Simulation summary

With DFT (LDA), we obtain for MgZnSe₂ [No. 160] a reciprocal of the direction-averaged inverse hole effective mass of 0.267 m_0. With DFT-PBEsol, we obtain for Mg₂In₃AlO₈ [No. 166] a reciprocal of the direction-averaged inverse hole effective mass of 1.303 m_0. Calculations on SnSiO₄ [No. 20] with DFT-PBEsol (remark: doubtful) yield a reciprocal of the direction-averaged inverse hole effective mass of 3.865 m_0 and a ν_H of -0.036. With r²SCAN+D3(BJ), we obtain for Li₃P [No. 191] a reciprocal of the direction-averaged inverse hole effective mass of 0.682 m_0. With DFT-r2SCAN, we obtain for CsRb₃H₄ [No. 221] a reciprocal of the direction-averaged inverse hole effective mass of 0.863 m_0, a shear modulus (VRH average) of 7.98 GPa, an E_Hill of 19.38 GPa, a highest zone-center phonon frequency of the computed cell of 604.6 cm^-1, an energy relative to the composition-weighted average of RbH and CsH in their Fm-3m forms of 10.52 meV/atom and a ν_H of 0.215. Calculations on Zr₂O₂STe [No. 4] with DFT (LDA) yield a reciprocal of the direction-averaged inverse hole effective mass of 0.583 m_0, a shear modulus (VRH average) of 42.51 GPa and an E_Hill of 115.2 GPa. Calculations on LaYTaNbO8 [C2] with DFT-PBEsol yield a reciprocal of the direction-averaged inverse hole effective mass of 1.971 m_0 and an energy relative to the composition-weighted average of LaYNb₂O₈ and LaYTa₂O₈ in their C2 forms of 0.007 meV/atom. Calculations on a 2D form of beta-GaS [No. 194] (layer count 1) with PBE+D3 (remark: doubtful) yield a reciprocal of the direction-averaged inverse hole effective mass of 3.210 m_0. With PBE+D4, we obtain for Li₃PSeS₃ [No. 8] (remark: doubtful) a reciprocal of the direction-averaged inverse hole effective mass of 1.265 m_0. Calculations on Al₂PAs [No. 115] with PBE+D4 yield a reciprocal of the direction-averaged inverse hole effective mass of 0.289 m_0. Calculations on a 2D form of MgSn₅O₆ [No. 25] (2-layer slab) with rVV10 yield a reciprocal of the direction-averaged inverse hole effective mass of 1.395 m_0. Calculations on CsMgBr₃ [No. 166] with DFT-PBEsol yield a reciprocal of the direction-averaged inverse hole effective mass of 1.159 m_0. Calculations on Mg6TeSeO12 [R-3] with DFT-PBEsol (remark: doubtful) yield a reciprocal of the direction-averaged inverse hole effective mass of 4.446 m_0. With AM05, we obtain for SnGe₃Si₄C₈ [No. 160] a reciprocal of the direction-averaged inverse hole effective mass of 0.446 m_0. With DFT-PBEsol, we obtain for InGaAlN₃ [No. 8] a reciprocal of the direction-averaged inverse hole effective mass of 0.492 m_0. Calculations on WTeMo₂O₁₂ [No. 44] with DFT-PBE (remark: doubtful) yield a reciprocal of the direction-averaged inverse hole effective mass of 1.716 m_0.